Computed values

TiBiS2 [P-6m2] | DFT (PBEsol) | min. optical phonon freq. at Γ (imag. as negative) 40.38 cm^-1
SrLaCo2N2 [P-4m2] | HSE06 hybrid DFT (remark: doubtful: a missing or small moment may come from starting with too little spin, or none; without LO-TO splitting) | maximum zone-center phonon frequency (no LO-TO splitting) 757 cm^-1
CuLa2Si [Fm-3m, cubic] | BLYP | N(E) within ~0.2 eV of EF 0.907 states/eV per atom | average vF 2.662 10⁵ m/s
SnCuNb4 [I422, tetragonal] | HISS | calculated VBM–CBM gap 0.00 eV
InY [Cmcm, orthorhombic] | optB88-vdW (remark: doubtful: it includes the strain energy of another functional's geometry) | formation energy -0.48 eV per atom
Sn2PbZnP3Sb [P1, triclinic] | PET-OMAD-S (machine-learned potential) | GH 15.07 GPa | E_Hill 40.41 GPa | isotropic Poisson ratio (VRH) 0.341 | longitudinal sound velocity vl (polycrystalline) 3.326 km/s | S-wave velocity of the polycrystalline material 1.635 km/s | θD from elastic constants 182.9 K
CuSnF6 [P-1] | CHGNet 0.3.0 (machine-learned potential) (remark: without LO-TO splitting) | maximum zone-center phonon frequency (no LO-TO splitting) 516 cm^-1
B2 AlRu [Pm-3m, cubic], (110) in-plane biaxial strain of +1.5%, no out-of-plane cell relaxation | r2SCAN+SOC | N(E) within ~0.2 eV of EF 0.781 states/eV per atom | average vF 5.550 10⁵ m/s
ZnIrBa2O6 [Fm-3m, cubic], (001)-plane biaxial strain: -1% | HSE06 hybrid DFT (remark: not the ground state) | net spin moment 0.30 μB/atom
Co3PdMn4 [Im-3m], on the lattice of Co3NiMn4 | r2SCAN meta-GGA | min. optical phonon freq. at Γ (imag. as negative) 158.2 cm^-1
Si3GeSn2 [P3m1, trigonal] | MACE-MPA-0 (machine-learned potential) | min. optical phonon freq. at Γ (imag. as negative) 56.75 cm^-1
TiMo7 [P4/mmm] | r2SCAN+D3(BJ)-ATM | volume 15.5 Å3/atom
Ag2HgSnS2Se2 [Fmm2] | PET-OMat-S (machine-learned potential) | B0 45 GPa
MoZrN [P4/nmm, tetragonal], at p = 8 GPa | HSE06 hybrid DFT | calculated VBM–CBM gap 0.00 eV
Ga3Ir4Ge [P4/mmm, tetragonal], in the Co4Ga3Ge lattice | DFT (PBEsol) | ⟨dNN⟩ 2.466 angstrom | average distance from the Ir site to its first coordination shell 2.574 angstrom
Na3HF2 [P-3m1] | r2SCAN meta-GGA | calculated VBM–CBM gap 4.12 eV
CaAl2B2O7 [R32] | TASK | conduction-band effective mass 0.59 m_e
SnPbAg2Cl6 [R3, rhombohedral] | DFT-LDA | formation energy -0.93 eV per atom
Ti2NbSiC4 [P3m1, trigonal] | r2SCAN meta-GGA | cell length a 3.273 angstrom | cell parameter along the c axis 10.90 angstrom | ρ 4.346 g/cm³ | ⟨dNN⟩ 1.990 angstrom
AgEuSeF [P4/nmm, tetragonal] | HSE06 hybrid DFT | min. optical phonon freq. at Γ (imag. as negative) 44.65 cm^-1
Ti2BiLiO6 [P4mm, tetragonal] | vdW-DF3-opt1 (remark: doubtful: the cell is unstable against strain in DFT) | GH 18.35 GPa | E_Hill 51.02 GPa | c11 240.9 GPa | c12 43.65 GPa | c13 69.58 GPa | c33 56.75 GPa
K5PS [P4/mmm, tetragonal] | PET-OMat-S (machine-learned potential) | c44 12.19 GPa | isotropic Poisson ratio (VRH) 0.241 | longitudinal sound velocity vl (polycrystalline) 4.017 km/s | S-wave velocity of the polycrystalline material 2.345 km/s | θD from elastic constants 240.8 K
tetragonal InAgSe2, ε_[110] = -1.5%, uniaxial | HSE06 hybrid DFT | min. optical phonon freq. at Γ (imag. as negative) 30.44 cm^-1
Cs6OTeS [P3m1] | optPBE-vdW | conduction-band effective mass 0.34 m_e